We ran r²SCAN on an O atom (neighbours Ga at 1.88 Å (which has 4 O), Zn at 2.07 Å (4 O), In at 2.10 Å (4 O), Zn at 2.49 Å (5 O); 2.48 Å from the defect) at an O vacancy (charge +2; the missing O was bonded to 1 In, 1 Ga and 2 Zn; nearest metals In at 2.2 Å, Zn at 2.3 Å, Ga at 2.5 Å, Zn at 2.6 Å and In at 3.6 Å) in a-InGaZnO (In:Ga:Zn = 3:2:1) (remark: not checked against measurements; a learned potential made the glass; includes a lasting rearrangement of the glass; without the cell's charged background, about 0.2 eV higher per unit of positive charge; with the core hole its sign may differ) and found that its O 1s BE shift (initial state only) vs. mean O BE of the defect-free film is 1.26 eV and its ΔE_B(O 1s, initial state) with respect to the same site in the defect-free cell is 0.71 eV.